Simulation summary

[DFT (r2SCAN)] HgZn5S4Te2 (space group R3): energy of formation = -0.71 eV/atom
[hybrid DFT (HSE06)] monoclinic Sr3N2 (space group C2/m), -3% uniaxial strain along [100]: theoretical band gap = 1.64 eV
[DFT (r2SCAN)] triclinic AlPSSe3 (space group P1): volume = 25.8 Å³/atom
[LMBJ] monoclinic CuF3 (space group C2/m): net moment = 0.50 μB/atom
[DFT (r2SCAN)] orthorhombic Au3NbS2Se2 (space group Cmm2) (remark: without LO-TO splitting): top optical phonon = 370 cm-1
[PET-OMat-S (machine-learned potential)] trigonal Zr3TaSi2 (space group P-3m1): elastic constant C44 = 50.66 GPa, Poisson's ratio (Hill average) = 0.367, longitudinal speed of sound in a polycrystal = 4.912 km/s, transverse speed of sound in a polycrystal = 2.250 km/s, elastic Debye temperature = 285.9 K
[DFT (LDA)] FeNi2Au (space group R-3m): theoretical band gap = 0.00 eV
[DFT (r2SCAN)] hexagonal Mn3GeSn2 (space group P6/mmm), spins alternating (0001) planes: net moment = 0.00 μB/atom